First-principles data

In$_2$(CN$_2$)$_3$ (space group R$\bar{3}$c) by r2SCAN meta-GGA → crystal density 3.75 g/cc, energy above the lowest-energy combination of other phases -2 meV/atom, crystal binding energy relative to isolated atoms 5.17 eV per atom
(110) Ag$_2$HgGeSe$_4$ surface (space group I$\bar{4}$) by the study of adsorption in HSE06+D4 (starting from r2SCAN+rVV10's structures) → energy of adsorption of oxygen from D4-corrected HSE06 2.07 eV, energy of adsorption of sulfur from D4-corrected HSE06 0.45 eV, E$_{ads}$(O) − E$_{ads}$(S) (HSE06+D4) 1.62 eV
Cs$_6$Ta$_5$Nb(O$_2$)F$_{34}$ (space group P1) by r2SCAN+rVV10 → calculated band gap 3.93 eV
Ba$_2$SrAs$_2$ (space group P2$_1$/c) by HSE06 hybrid DFT → calculated band gap 1.48 eV
Ca4SnAs4 (space group P21) by r2SCAN+rVV10 → E$_{form}$ -1.11 eV per atom
Na2Ba3Ca5B6N12 (space group P-1) by TASK → calculated direct–fundamental bandgap difference (TASK) 0.09 eV
RbTh$_2$P$_3$ (space group P$\bar{3}$m1) by r2SCAN+rVV10 → E$_{form}$ -1.34 eV per atom
Nd8PoO3(AsO4)7F (space group P1) by r2SCAN meta-GGA → energy above the lowest-energy combination of other phases 34 meV/atom
Pt$_7$Ge (space group I$\bar{4}$2m) by r2SCAN meta-GGA → atomic volume 15.3 Å3/atom
Mg$_3$Al$_{14}$O$_{24}$ (space group Cm) by r2SCAN meta-GGA → net magnetic moment μ 0.00 μB per atom
Li$_6$PuZr$_2$N$_6$ (space group P$\bar{3}$1m) by HSE06 hybrid DFT → calculated E$_g$^dir 2.53 eV, calculated electronic band gap E$_g$ with SOC included 2.30 eV
Hf$_3$Co$_2$CuInSb$_2$ (space group P3m1) by r2SCAN meta-GGA → net magnetic moment μ 0.00 μB per atom
(001) Zr$_2$Hg$_3$ surface (space group I4/mmm) by GGA-PBEsol → workfunction 4.21 eV
Ta$_2$NbC$_2$Sb (space group P6$_3$/mmc) by r2SCAN meta-GGA → crystal density 11.78 g/cc, crystal binding energy relative to isolated atoms 7.02 eV per atom, density of states at the Fermi level 0.576 per eV per atom
Pt$_5$CuAs (space group P4/mmm) by r2SCAN+rVV10 → atomic volume 15.3 Å3/atom
Cd$_5$Be$_2$O$_7$ (space group C2) by r2SCAN meta-GGA → atomic volume 12.7 Å3/atom
(01$\bar{1}$1) BaCa$_2$O$_3$ surface (space group P$\bar{3}$m1) by r2SCAN meta-GGA → surface energy σ 0.64 J m-2
Sr$_{24}$Si$_7$O$_{36}$(SeO$_4$) (space group P2) by r2SCAN meta-GGA → crystal density 4.73 g/cc, energy above the lowest-energy combination of other phases 39 meV/atom, crystal binding energy relative to isolated atoms 5.76 eV per atom
Fe$_2$GaB$_2$ (space group Cmmm) by r2SCAN meta-GGA → net magnetic moment μ 0.61 μB per atom
Zr3Al (space group Pm-3n), (321) surface by r2SCAN meta-GGA → surface energy σ 1.79 J m-2
Nb$_3$Ge$_5$As (space group C2) by HSE06 hybrid DFT → calculated band gap 0.00 eV
Ca2(O2)(OH)2 (space group R-3m), (0001) surface by r2SCAN meta-GGA → surface energy σ 0.14 J m-2
La$_3$Mg$_3$Ru$_2$ (space group C2/m) by r2SCAN meta-GGA → average energy of a set of vacancies 0.96 eV
Ba2Cu2Ga (space group Immm), (100) surface by GGA-PBEsol → surface energy σ 0.50 J m-2
Sn4SbTe3 (space group I4/mmm) by r2SCAN+rVV10 → K$_0$ 49 GPa
Ca$_3$WO$_6$ (space group R$\bar{3}$) by GGA-PBEsol → K$_0$ 116 GPa
Ba9Ni4Sn5O27 (space group Cm) by r2SCAN meta-GGA → modulus of rigidity (G) 42 GPa, Young's modulus 112 GPa
MnCr6Hf4VO32 (space group Cm), (001) surface by r2SCAN+rVV10 → ionization potential (semilocal DFT) 8.53 eV, CBM depth below vacuum (semi-local functional) 7.53 eV
(10$\bar{2}$) Ni$_5$Si$_4$ surface (space group P2$_1$/m), non-spin-polarized by r2SCAN meta-GGA → workfunction 4.67 eV
CsCa$_4$Hg$_2$TlC$_{16}$ (space group P$\bar{3}$m1) by r2SCAN+rVV10 → atomic volume 16.2 Å3/atom
Ti$_{21}$W$_2$O$_{48}$ (space group Pmm2) by r2SCAN+U → modulus of rigidity (G) 104 GPa, Young's modulus 267 GPa
Zr$_2$Sn$_3$Te$_2$ (space group Cmcm) by r2SCAN+rVV10 → net magnetic moment μ 0.00 μB per atom